LiBaClF2 [Cmcm]
functional: DFT (r2SCAN)
CBM effective mass: 0.60 mₑ

Na₂GeTeO₆ [P3̄1c]
functional: hybrid DFT (HSE06)
calculated bandgap energy: 4.86 eV

K₂CuSi₄O₁₀ [P2₁/m]
functional: r2SCAN shifted to the HSE06 gap
b-axis refractive index at 589 nm: 1.52
refractive index for 589 nm light polarised at an angle of 46° to the a-axis: 1.55
principal index of refraction at λ = 589 nm with vibration direction 25° from c: 1.56

Co2ScSnO6 [R3]
functional: r2SCAN+U
average volume per atom: 10.7 Å^3/atom

Ba₆RhPd₂ [Pnnm]
functional: DFT (r2SCAN)
average volume per atom: 44.1 Å^3/atom

Gd2Fe2I [P63/mmc]
functional: DFT (r2SCAN)
resistivity–mean free path product along the worst axis: 106 ×10⁻¹⁶ Ω m²
charge-current spin polarization Pj: -39 %

AgBeF3 [C2/c]
functional: hybrid DFT (HSE06)
calculated lowest direct bandgap: 4.32 eV
calculated energy gap including spin-orbit interaction: 4.15 eV

Cs₃Au₃Bi₂ [R3̄m]
functional: r2SCAN+rVV10 shifted to the HSE06 gap
calculated onset energy in excess of the band gap Eg: 0.24 eV
direct optical absorption onset E_onset at 10 μm⁻¹: 2.00 eV
absorption coefficient at 589 nm from direct transitions: 16 per μm
theoretical maximum power conversion efficiency of a 0.5 μm thick solar cell from direct absorption: 22.7 %

Y₇Ga₂Te₂ [Imm2]
functional: DFT (r2SCAN)
main component Vzz of the EFG tensor at Ga: -6.25 ×10²¹ V/m²
asymmetry parameter of the electric field gradient at Ga: 0.24
magnitude of e²qQ/h at the Ga site: 25.9 MHz
maximum gallium nuclear quadrupole resonance (NQR) frequency: 13.0 MHz

Y₈CoIr₂ [C2/m]
functional: DFT (r2SCAN)
nearest-neighbour bond length d(Y–Co): 2.63 Å
nearest-neighbour bond length d(Y–Ir): 2.79 Å

BaNiSn3 [Pmn21]
functional: DFT (r2SCAN)
Ba 5d projected DOS at the Fermi level (states/eV per Ba atom): 0.19
Ni 3d projected DOS at the Fermi level (states/eV per Ni atom): 0.22
Sn 5s projected DOS at the Fermi level (states/eV per Sn atom): 0.044
Sn 5p projected DOS at the Fermi level (states/eV per Sn atom): 0.26

YAcO₂Se [P4mm]
functional: DFT (r2SCAN)
valence-band separation Ev1 − Ev2: 0.00 eV

Ca₂Cd₂As₃ [C2/m]
functional: DFT (r2SCAN)
mean Bader charge on calcium atoms: 1.45 e
mean Bader charge on cadmium atoms: 0.41 e
mean Bader charge on arsenic atoms: -1.24 e

CaTiPt₂Zn [I4̄m2]
functional: DFT (r2SCAN)
mean Ca Bader volume: 13.5 Å^3
mean Ti Bader volume: 11.0 Å^3
mean Pt Bader volume: 28.1 Å^3
mean Zn Bader volume: 14.6 Å^3

Ti₆Ir₇Al₁₆ [Fm3̄m]
functional: DFT (r2SCAN)
mean Bader charge on titanium atoms: 1.12 e
mean Bader charge on iridium atoms: -4.89 e
mean Bader charge on aluminum atoms: 1.72 e

LaMg₅Pt₂ [Immm]
functional: DFT (r2SCAN)
unscreened Drude plasma energy: 4.85 eV
unscreened plasma energy (minimum over polarisation directions): 4.37 eV
lowest volume plasmon energy Ep: 10.99 eV
plasmonic quality factor −ε1/ε2 at 633 nm: 1.0
absorptance averaged over the solar spectrum in the opaque limit: 29 %
daylight transmittance of a 10 nm film: 34 %

NiRhCuIn [F4̄3m]
functional: DFT (r2SCAN)
D(EF): 0.24 per eV per atom

Ba₂IrPd₃Sn₄ [P4̄m2]
functional: DFT (r2SCAN)
Drude plasma frequency: 4.15 eV
root-mean-square Fermi velocity: 5.55 ×10⁵ m/s
resistivity–mean free path product (ρλ): 16.3 ×10⁻¹⁶ Ω m²
ħω_p,min: 2.40 eV
ωp,max: 4.79 eV
resistivity scaling figure of merit ρλ for the best axis: 12.2 ×10⁻¹⁶ Ω m²

Tl₄OsO₅ [I4]
functional: r2SCAN+rVV10
conduction-band effective mass parallel to the ab plane: 1.1 mₑ
effective electron mass in the c direction: 2.0 mₑ

CsCoTiSe₃ [P2₁/m]
functional: r2SCAN+rVV10
E_f: -1.13 eV per atom

NbCo4Ag [F-43m]
functional: DFT (r2SCAN)
C_abs/V of a small sphere in water (400–700 nm): 11 μm²/μm³
C_abs/V of a small sphere in water (700–1350 nm): 3.8 μm²/μm³

CaGaBi₂ [P4/nmm]
functional: r2SCAN+rVV10
mean Ca Bader volume: 15.4 Å^3
mean Ga Bader volume: 22.9 Å^3
mean Bi Bader volume: 36.4 Å^3

PdAu₂Zn₆ [Immm]
functional: DFT (r2SCAN)
ε2 at 3 eV excluding the intraband (Drude) term: 6.5
ε2 at 5 eV excluding the intraband (Drude) term: 4.8

Y3AuIn3Ge2 [P-62m]
functional: DFT (r2SCAN)
real relative permittivity (n² − k²) at 633 nm: 5.7
imaginary part of the relative permittivity at 633 nm: 22

AlSbI₆ [C2/m]
functional: r2SCAN+rVV10
mean Al Bader volume: 6.9 Å^3
mean Sb Bader volume: 25.0 Å^3
mean I Bader volume: 50.7 Å^3

Sr₅InAl₂ [I4/mcm]
functional: DFT (r2SCAN)
average volume per atom: 38.4 Å^3/atom

BaRu4P12 [Im-3]
functional: DFT (r2SCAN)
D(EF): 0.21 per eV per atom

Tl9InTe6 [I4/m]
functional: r2SCAN+rVV10
nearest-neighbour bond length d(In–Te): 2.97 Å
nearest-neighbour bond length d(Tl–Te): 3.17 Å

Pd₄Pt₄Cu [I4/mmm]
functional: DFT (r2SCAN)
real relative permittivity (n² − k²) at 633 nm: -19
imaginary part of the relative permittivity at 633 nm: 22

C₁₄H₁₉NO₂ [P2₁]
functional: r2SCAN+rVV10
E_f: -0.19 eV per atom

SrCa₂LaPd [P4/mmm]
functional: DFT (r2SCAN)
R at λ = 450 nm: 48 %
R at λ = 550 nm: 60 %
R at λ = 633 nm: 61 %
R at λ = 650 nm: 61 %

NaCl-type RuH
functional: DFT (r2SCAN)
mean Bader charge on ruthenium atoms: 0.18 e
mean Bader charge on hydrogen atoms: -0.18 e